DFT results

We ran DFT-r2SCAN on Al$_{4}$CuSc (I4/mmm, tetragonal) and found that its r2SCAN square-wire resistivity ρ (w = 8 nm, T = 300 K) is 28.7 uOhm cm.
When Ag3PSe4 (C2) (temperature: 600, bands: hse06, doping: 21) is calculated with Boltzmann transport at a constant relaxation time (r2SCAN's bands fitted to HSE06's, with spin-orbit coupling), the p-type power factor maximised over carrier concentration at 600 K for a 10 fs scattering time is 42.3 μW/(cm K²), the doping-optimized p-type power factor along the most favorable axis at 600 K for a 10 fs scattering time is 59.7 μW/(cm K²) and the best-to-worst-axis S²σ ratio at 600 K, at the hole concentration that maximizes the best-axis S²σ is 2.3.
We ran r2SCAN+DMFT at 600 K with a fixed double counting, paramagnetic, with an assumed rate for phonons on Au$_{4}$Ag$_{4}$V (I4/mmm, tetragonal) (double counting: fixed, bands: r2scan, kelvin: 600) and found that its DMFT resistivity at 600 K is 73 uOhm cm and its thermoelectric power calculated within DMFT at 600 K is -15 uV/K.
When TlCsBr$_{3}$(331) surface (Fm-3m, cubic) is calculated with r2SCAN+rVV10, the surface energy σ is 0.2 J/m².
We ran DFT-r2SCAN on the (105) surface of Ni2Be6Si (I41/amd) (no spin) and found that its surface energy σ is 2.1 J/m².
We ran anisotropic Eliashberg theory in r2SCAN on Be$_{3}$Ni (P2$_{1}$/m, monoclinic) and found that its anisotropic Eliashberg T$_{c}$ (r2SCAN, with any spin-orbit correction) is 0.6 K.
When AgBiTeSe (R3m) (temperature: 300, bands: hse06, carriers: holes, doping: 19) is calculated with perturbation theory (r2SCAN), the ε$_{∞}$ (AMSET input) is 23.1.
We ran DFT-r2SCAN on InSb$_{2}$Se$_{4}$Cl (C2/m, monoclinic) and found that its bulk modulus is 23 GPa.